First-principles data

At the DFT-r2SCAN level, an Ag(Al) center in Ni₂Al₃ in P3̄m1 (the lowest of the inequivalent sites, rich limits set by the pure elements or spontaneous vacancies, ignoring other compounds) (remark: not checked against measurements) shows a solution energy of Ag under Ni-rich conditions, relative to bulk Ag of 0.80 eV and a solution energy of Ag under Al-rich conditions, relative to bulk Ag of 1.87 eV.

According to DD-PBE0 on r²SCAN geometries, a-SiO₂ with one OH per six Si and one extra Ir atom (charge -1, Fermi level at mid-gap, mean over cells' lowest sites) (remark: not checked against measurements; the glass is a bond-switching model) has a solution energy with a gas-phase Ir atom as reference of -0.46 eV.

At the RPBE on r²SCAN geometries level, an additional zirconium atom in the amorphous W₄N matrix (relaxed from the largest voids, mean over sites) (remark: not checked against measurements; a learned potential made the glass; the glass settled further at some sites) shows a solution energy referenced to bulk Zr of 0.20 eV.

At the DFT-r2SCAN level, the bound Cl–vacancy pair, with the vacancy on the Ta site, in TaN (tantalum nitride) in P6̄m2 (Cl next to 6 N and 7 Ta, including the vacancy's formation, Cl taken from Cl2 gas, removed Ta referred to the pure element) (remark: not checked against measurements) shows a solution energy E_sol excluding zero-point energy of 7.09 eV and a heat of solution with zero-point correction of 7.13 eV.

At the DFT-r2SCAN level, a Ta(Al) center in OsAl in Pm3̄m (rich limits set by the pure elements or spontaneous vacancies, ignoring other compounds) (remark: not checked against measurements) shows a solution energy of Ta under Os-rich conditions, relative to bulk Ta of -1.66 eV and a solution energy of Ta under Al-rich conditions, relative to bulk Ta of -0.78 eV.

According to PBEsol on r²SCAN geometries, an extra Ir atom in amorphous GeS2 (charge +1, Fermi level at mid-gap, mean over cells' lowest sites) (remark: not checked against measurements; a learned potential made the glass; the guest binds to a flaw of the glass in some cells; the glass settled further in some cells) has a solution energy referenced to bulk Ir of 0.23 eV and a solution energy with a gas-phase Ir atom as reference of -8.14 eV.

According to RPBE on r²SCAN geometries, a Cd(Ta) center in Ta (tantalum) in Im3̄m (remark: not checked against measurements) has a solution energy of Cd relative to bulk Cd of 0.82 eV.

At the rev-vdW-DF2 on r²SCAN+rVV10 geometries level, one He atom in amorphous As2Se3 (at one cell's lowest site, centred 3.2 Å from the nearest atom of the undisturbed glass, closest contact He to As 3.24 Å) (remark: not checked against measurements; a learned potential made the glass) shows a solution energy (relative to the free gas, negative if bound) of -0.02 eV.

At the DFT-r2SCAN level, a vanadium-for-molybdenum substitution in MoP (molybdenum phosphide) in P6̄m2 (remark: not checked against measurements) shows a heat of solution of vanadium (references: bulk V and bulk Mo) of -0.34 eV.

According to HSE06 on r²SCAN geometries, interstitial Ir in a-SiOₓ with stoichiometry parameter x = 1.5 (charge +3, Fermi level at mid-gap, mean over cells' lowest sites) (remark: not checked against measurements; the glass is a bond-switching model) has a solution energy with a gas-phase Ir atom as reference of 0.17 eV.

According to optB86b-vdW on r²SCAN geometries, a vanadium-for-niobium substitution in NbC (niobium carbide) in Fm3̄m (remark: not checked against measurements) has a heat of solution of vanadium (references: bulk V and bulk Nb) of 0.61 eV.

At the RPBE on r²SCAN geometries level, a Zn(N) center in Ti₂AlN in P6₃/mmc (remark: not checked against measurements) shows a solution energy of Zn relative to bulk Zn and N₂ of 6.83 eV.